compound & space group & system & method & result & lab value \\
\hline
CrPt$_{12}$Zn$_{3}$ & P4/mmm & - & PBEsol+DMFT & maximum dynamically screened moment of a d shell in the paramagnetic state 3.458 μB; largest instantaneous d-electron local moment 3.722 μB & - \\
PuGe & Pnma & - & HSE12 & calculated energy gap 0.00 eV & - \\
argon & Fm-3m & under 4 GPa pressure & HSE06+D3 & electron band mass 0.48 m_e & Ar (solid, Fm-3m) at ambient pressure: electron mass 0.45 m_e (from Wannier series of CH3I impurity, impurity exciton spectra) \\
beta-ZrSi & Cmcm & +1.5% uniaxial strain along [100] & LDA & DOS within ~0.2 eV of E$_{F}$ 0.263 states/eV per atom; average electron speed at the Fermi level 4.880 10⁵ m/s; strain-induced change in total energy 1.968 meV/atom; uniaxial stress (tension positive) 2.579 GPa & - \\